Simulation summary

Formula & Symmetry & Theory & Result \\
\hline
LiCaBi & Pnma & r2SCAN with spin–orbit coupling & valence spin splitting 0.00 meV; valence spin splitting coefficient α 0.00 eV Å; conduction spin splitting 0.00 meV; conduction spin splitting coefficient α 0.00 eV Å \\
Sc$_{2}$AlGe$_{2}$ (scandium aluminum germanide) & C2/m, no. 12 & r²SCAN & mean Bader charge (Sc) 1.44 e; mean Bader charge (Al) 0.99 e; mean Bader charge (Ge) -1.94 e \\
Na$_{2}$(OH)Cl & P2$_{1}$/m, no. 11 & r2SCAN shifted to the HSE06 gap & refractive index at long wavelengths 1.53; electronic permittivity 2.35; refractive index at 589 nm 1.55; birefringence at long wavelengths 0.022; birefringence at 589 nm 0.022; Abbe number 49 \\
Ti$_{3}$SiN$_{2}$ & P6$_{3}$/mmc, no. 194 & r²SCAN & bulk modulus 219 GPa \\